First-principles data

NiF3 [R-3] by vdW-DF2 => magnetic moment 0.2 μ_B/atom
MnIrCoAl [P4/nmm, no. 129], +2.4% [001] uniaxial strain by r²SCAN => magnetic moment 1.2 μ_B/atom
HoInSe2 [R-3m] by r²SCAN => magnetic moment 1.0 μ_B/atom
NdCN2F [Cmcm] by r2SCAN+SOC => magnetic moment 0.6 μ_B/atom
MnCuS2 [R-3m, no. 166], same cell size and shape as MnPdS2 by GGA-PBEsol => magnetic moment 0.5 μ_B/atom
Cu2VSeO3 [Cm, no. 8] by rev-vdW-DF2 => magnetic moment 0.1 μ_B/atom
Sn2MnReO6 [Fm-3m], on the lattice of Pb2MnReO6 by GGA-PBEsol (remark: doubtful) => magnetic moment 0.2 μ_B/atom
Co2Cu [P-3m1, no. 164] by GGA-PBEsol => magnetic moment 1.0 μ_B/atom